With RPBE on r²SCAN+rVV10 geometries, we obtain for individual Bi atom on a free-standing 1H-MoS₂ membrane with a defect cut from its upper face by removing one Mo and three S atoms bonded to it (remark: not checked against measurements; leaving the opening costs more) a permeation barrier through the sheet from the upper side, relative to the adsorption site where the atom lands of 1.49 eV and a penetration barrier from below, relative to the landing site of 1.45 eV. Calculations on a lone Ga atom on a free-standing graphene membrane with a divacancy, 4 of its perimeter carbon atoms being replaced by N with r²SCAN+rVV10 (remark: not checked against measurements; the atom falls into the opening, which then holds it; leaving the opening costs more) yield an out-of-plane migration barrier through the layer from the landing site of 0.00 eV. With HSE06+rVV10 on r²SCAN+rVV10 geometries, we obtain for isolated W atom on suspended pristine single-layer h-BN (remark: not checked against measurements; assumes that the spin changes freely) an out-of-plane migration barrier through the layer from the landing site of 4.70 eV. With rev-vdW-DF2 on r²SCAN+rVV10 geometries, we obtain for one Au atom on free-standing pristine monolayer 1H-MoS₂, at 6% biaxial tension (remark: not checked against measurements) an out-of-plane migration barrier through the layer from the landing site of 1.80 eV. With RPBE on r²SCAN+rVV10 geometries, we obtain for lone Mg atom on a substrate-free pristine 1T-HfSe₂ single layer (remark: not checked against measurements; may not be converged) an out-of-plane migration barrier through the layer from the landing site of 2.61 eV. Calculations on one Ir atom on free-standing graphene with a six-atom hole (one ring) whose 6 rim atoms each carry one H with r²SCAN+rVV10 (remark: not checked against measurements; a trap on the path costs more to leave; leaving the opening costs more) yield an out-of-plane migration barrier through the layer from the landing site of 0.41 eV. Calculations on one V atom on suspended single-layer 1H-MoS₂ with a vacancy cluster of one Mo plus its six nearest-neighbour S atoms with r²SCAN+rVV10 (remark: not checked against measurements; the empty opening is metastable; the atom falls into the opening, which then holds it; a hop in from further out wasn't calculated; leaving the opening costs more) yield an out-of-plane migration barrier through the layer from the landing site of 0.00 eV. Calculations on one Li atom on free-standing monolayer 1H-MoTe2 with two Te vacancies, one in each face and as close as they can be with r²SCAN+rVV10 (remark: not checked against measurements) yield an out-of-plane migration barrier through the layer from the landing site of 1.56 eV. With RPBE on r²SCAN+rVV10 geometries, we obtain for one Al atom adsorbed on freestanding graphene with an SW defect (remark: not checked against measurements) an out-of-plane migration barrier through the layer from the landing site of 4.42 eV. With rev-vdW-DF2 on r²SCAN+rVV10 geometries, we obtain for one K atom on free-standing graphene with a four-atom hole (one C and its three neighbours) whose 6 rim atoms each carry one H (remark: not checked against measurements) an out-of-plane migration barrier through the layer from the landing site of 1.37 eV. With rev-vdW-DF2 on r²SCAN+rVV10 geometries, we obtain for one In atom on ideal, vacancy-free freestanding monolayer graphene (remark: not checked against measurements) an out-of-plane migration barrier through the layer from the landing site of 11.85 eV. Calculations on one Mg atom on free-standing monolayer 1H-MoSe2 with two Se vacancies, one in each face and as close as they can be with r²SCAN+rVV10 (remark: not checked against measurements) yield an out-of-plane migration barrier through the layer from the landing site of 2.22 eV. With HSE06+rVV10 on r²SCAN+rVV10 geometries, we obtain for one Mg atom on free-standing graphene with a 555-777 divacancy (remark: not checked against measurements) an out-of-plane migration barrier through the layer from the landing site of 5.73 eV. With r²SCAN+rVV10, we obtain for one Sn atom on free-standing pristine monolayer 1H-MoS2 (remark: not checked against measurements; assumes that the spin changes freely) an out-of-plane migration barrier through the layer from the landing site of 6.22 eV. Calculations on one Pt adatom on free-standing 1L 1H-MoS₂ with one substitutional Nb (Nb_Mo) with RPBE on r²SCAN+rVV10 geometries (remark: not checked against measurements) yield an out-of-plane migration barrier through the layer from the landing site of 4.34 eV. Calculations on one Al atom on free-standing monolayer 1H-WS2 with two neighbouring S vacancies in the upper face with RPBE on r²SCAN+rVV10 geometries (remark: not checked against measurements; assumes that the spin changes freely) yield a permeation barrier through the sheet from the upper side, relative to the adsorption site where the atom lands of 3.36 eV and a penetration barrier from below, relative to the landing site of 3.14 eV.